Simulation summary

Within r2SCAN meta-GGA, tetragonal AlAg₆Mg in P4/mmm is found to have a formation energy from the elements of -0.1 eV/atom. Within DFT (PBEsol), Ti6MoWFe4 in I4/mmm is found to have a cell volume per atom of 14 Å^3/atom. Within DFT-LDA, tetragonal AlZnFe₂ in I4/mmm (ISPIN = 1) (remark: doubtful: it includes the strain energy of another functional's geometry) is found to have an E − EFM (reference started ferromagnetic) of 80.95 meV per Fe atom. trigonal SnInCuCo₃ in P3m1 was studied in N12, where its formation energy from the elements equals -0.1 eV/atom.